First-principles data

Within BEEF-vdW, GaKSi in #194 is found to have a directional harmonic mean hole mass ⟨1/mh*⟩⁻¹ of 0.131 m_0, a GH of 24.16 GPa, an aggregate Young's modulus Y (VRH) of 57.82 GPa, a c11 of 105.3 GPa and a c12 of 23.39 GPa. CsIF6 (cesium hexafluoroiodate(V)) in #148 was studied in vdW-DF3-opt2 (remark: doubtful), where its directional harmonic mean hole mass ⟨1/mh*⟩⁻¹ equals 3.864 m_0. Al2AsP in #160 was studied in mBJ, where its directional harmonic mean hole mass ⟨1/mh*⟩⁻¹ equals 0.390 m_0. Within DFT-PBEsol, Ca2SrCl6 in P-62m (remark: doubtful) is found to have a directional harmonic mean hole mass ⟨1/mh*⟩⁻¹ of 1.013 m_0. Sn3SiO8 in #143 was studied in DFT-PBEsol (remark: doubtful), where its directional harmonic mean hole mass ⟨1/mh*⟩⁻¹ equals 4.319 m_0. Within DFT-PBEsol, Al3In2P5 in #119 is found to have a directional harmonic mean hole mass ⟨1/mh*⟩⁻¹ of 0.272 m_0, a GH of 39.41 GPa, an aggregate Young's modulus Y (VRH) of 101.3 GPa, a c11 of 140.3 GPa and a c12 of 36.01 GPa. Within AM05, AlGaCdSSe3 in #1 is found to have a directional harmonic mean hole mass ⟨1/mh*⟩⁻¹ of 0.513 m_0. Within r2SCAN+rVV10, Zn2HgCdS4 in #160 is found to have a directional harmonic mean hole mass ⟨1/mh*⟩⁻¹ of 0.390 m_0. Within DFT (r2SCAN), Bi2S2Se in Pnnm is found to have a directional harmonic mean hole mass ⟨1/mh*⟩⁻¹ of 0.255 m_0. AgAlGeSe3S in P1 was studied in DFT (r2SCAN) (remark: doubtful), where its directional harmonic mean hole mass ⟨1/mh*⟩⁻¹ equals 1.197 m_0. Within DFT (r2SCAN), Zn3CdS2Se2 in #6 is found to have a directional harmonic mean hole mass ⟨1/mh*⟩⁻¹ of 0.392 m_0. Within DFT (r2SCAN), TaBiO5 in P4/n is found to have a directional harmonic mean hole mass ⟨1/mh*⟩⁻¹ of 1.883 m_0. Within LAK, AuScTe2 in #166 is found to have a directional harmonic mean hole mass ⟨1/mh*⟩⁻¹ of 0.271 m_0. CaCd2C3N6 in C2/m was studied in rSCAN, where its directional harmonic mean hole mass ⟨1/mh*⟩⁻¹ equals 1.374 m_0. Within TASK, SnZnSc2N4 in #6 (remark: doubtful) is found to have a directional harmonic mean hole mass ⟨1/mh*⟩⁻¹ of 1.571 m_0. Within HLE17, Ti2CN4 in #164 is found to have a directional harmonic mean hole mass ⟨1/mh*⟩⁻¹ of 2.014 m_0.